1. Cd$_2$Zn$_2$S$_3$Se [Cm]: r²SCAN elastic Debye temperature 257.6 K